First-principles data

[r2SCAN on r2SCAN+rVV10 geometries] amorphous SiO2 with a surface OH density of 4.1 nm⁻², C atom (in C2H7O2Si; bonded to 3 H and O) of the adsorbed product of the step O-SiMe(OMe)2* + H2O → O-SiMe(OH)(OMe)* + MeOH (earlier: SiMe(OMe)3 binds at O-H and loses OMe as MeOH), coverage 0.69 per nm² (remark: one small patch, and a learned potential made the glass; the surface is metastable, as it has a lower form; the product may have lower forms): initial-state Bader charge of C (no core hole) = 0.51 e, Bader atomic charge q(C) in the core-hole final state, hole charge counted = -0.54 e, adsorbate's uptake of Bader electrons in response to core ionisation (overstates the charge transfer) = 0.06
[r2SCAN on r2SCAN+rVV10 geometries] hydroxylated m-HfO2(001) at a bridging OH coverage of 7.6 nm⁻², C atom (in C12H29N3Ta; bonded to 3 H and C; one of 7 alike) of the adsorbed product of the step O-H* + Ta(NtBu)(NEt2)3 → O-Ta(NtBu)(NEt2)2* + HNEt2, coverage 0.95 per nm² (remark: the product may have lower forms): initial-state Bader charge of C (no core hole) = 0.02 e, Bader atomic charge q(C) in the core-hole final state, hole charge counted = -1.11 e, adsorbate's uptake of Bader electrons in response to core ionisation (overstates the charge transfer) = 0.15, range (max − min) of C 1s shifts over like atoms in the initial-state approximation = 0.52 eV
[r2SCAN on r2SCAN+rVV10 geometries] bare β-Si3N4 (10-10) surface, C atom (bonded to 3 H, and to Si of the surface) of intact adsorbed GaMe3, coverage 0.76 per nm² (remark: partly dissociated, with a bond stretched by over 18%; at best metastable, as a reacted form is lower; less sure, as electrons probably drifted into a level that the hole pulls down): Bader atomic charge q(C) in the core-hole final state, hole charge counted = -1.41 e, adsorbate's uptake of Bader electrons in response to core ionisation (overstates the charge transfer) = 0.31